DFT results

Crystal; Case; Theory; Remark; Result
α-cristobalite SiO2(101) with 4.9 single silanols per nm²; "C atom (in C8H24N4O3Ta; bonded to 2 H, N and O) of the adsorbed product of the step O-Ta(NMe2)4* + O3 → O-Ta(NMe2)3(NMeCH2-OOOH)* (earlier: Ta(NMe2)5 binds at O-H and loses NMe2 as HNMe2), coverage 0.61 per nm²"; r2SCAN ΔSCF on r2SCAN+rVV10 geometries; "not checked against measurements; the product may have lower forms"; "C 1s core-level shift referenced to C with 3 H neighbours and one N neighbour in Ta(NMe2)5 vapour 1.58 eV; initial-state part of the C 1s shift (relative to C bonded to 3 H and N in gaseous Ta(NMe2)5) 2.35 eV; final-state (screening) part of the C 1s shift (relative to C bonded to 3 H and N in gaseous Ta(NMe2)5) -0.77 eV"
hydroxylated α-Al2O3 (0001) facet with bridge-bonded OH at a surface concentration of 15.3/nm²; "C atom (in C2H5Al; bonded to 2 H, C and Al) of the adsorbed product of the step O-H* + O-AlEt2* → (O)2AlEt* + C2H6 (earlier: AlEt3 monomer binds at O-H and loses Et as C2H6), surface coverage 0.73 nm⁻²"; r2SCAN ΔSCF on r2SCAN+rVV10 geometries; "not checked against measurements; the product may have lower forms"; "binding-energy shift ΔE_B of the C 1s level relative to C with 2 H, C and Al as neighbors in gaseous Et3Al -1.56 eV; initial-state core-level binding-energy shift of C 1s relative to C bonded to 2 H, C and Al in TEAl gas -0.94 eV"
surface-fluorinated (-111)-oriented monoclinic HfO2 (fluorine areal density 18.3 nm⁻²); "C atom (bonded to O and 2 C; one of 2 alike) of intact adsorbed acetylacetone (enol), surface coverage 0.76 nm⁻²"; PBEsol ΔSCF on r2SCAN+rVV10 geometries; "not checked against measurements; the surface is metastable, as it has a lower form; a bond of the surface opens"; ΔE_B C 1s vs. gas-phase Hacac C bonded to O and 2 C (C–O 1.25 Å, C–C 1.43–1.50 Å) 1.82 eV
a-Si3N4 with 4.3 F/nm² and 4.3 NH/nm²; "C atom (bonded to 3 H and N; one of 2 alike) of intact adsorbed HNMe2, surface coverage 0.86 nm⁻²"; HSE06 ΔSCF on r2SCAN+rVV10 geometries; "not checked against measurements; one small patch, and a learned potential made the glass; the surface is metastable, as it has a lower form"; carbon 1s core-electron binding-energy shift relative to C bonded to 3 H and N in gaseous HNMe2 0.14 eV